First-principles data

compound, symmetry, functional, result
BaGa2O4, P6322, HSE, calculated band gap 4.8 eV
AgGaSTe, I212121, r2SCAN+rVV10, average volume per atom 25 Å^3/atom